Computed values

cubic boron nitride, substitutional lithium on the boron site (Li$_{B}$) by HSE06 → d$_{min}$(Li–N), q = +1 1.78 angstrom, off-center displacement of Li (charge state +1) 0.09 angstrom, d$_{min}$(Li–N), q = 0 1.72 angstrom, off-center displacement of Li (charge state 0) 0.02 angstrom
wurtzite indium nitride, substitutional lithium on the indium site (Li$_{In}$) by r²SCAN → d$_{min}$(Li–N), q = +2 1.89 angstrom, off-center displacement of Li (charge state +2) 1.01 angstrom
YAl$_3$N$_4$ (yttrium aluminum nitride) (Cm, No. 8), substitutional lithium on the yttrium site (Li$_{Y}$), alloy with an ordered atomic arrangement by DD-RSH-CAM → d$_{min}$(Li–N), q = +2 1.84 angstrom, off-center displacement of Li (charge state +2) 0.59 angstrom, d$_{min}$(Li–N), q = +1 1.89 angstrom, off-center displacement of Li (charge state +1) 0.49 angstrom, d$_{min}$(Li–N), q = 0 1.92 angstrom, off-center displacement of Li (charge state 0) 0.40 angstrom